r2SCAN meta-GGA gives Cu2ZnGaS4 [I-42m] a compression modulus of 84 GPa. r2SCAN meta-GGA gives VPd4Cu [Pmmm] a compression modulus of 177 GPa. r²SCAN+rVV10 gives PtGe2Te2Se2 [C2/m] a compression modulus of 36 GPa. r2SCAN meta-GGA predicts that orthorhombic BaLa2O4 [Cmcm] has a compression modulus of 99 GPa. r2SCAN meta-GGA predicts that MnFe3Ga [P21/m] has a compression modulus of 132 GPa. r2SCAN meta-GGA predicts that orthorhombic Sc2Mo3Ge4 [Pnma] has a compression modulus of 162 GPa. r2SCAN meta-GGA gives hexagonal BaZn(CO3)F2 [P63/m] a compression modulus of 70 GPa. r2SCAN meta-GGA gives rhombohedral Ba6Bi2Al12O27 [R3] a compression modulus of 88 GPa.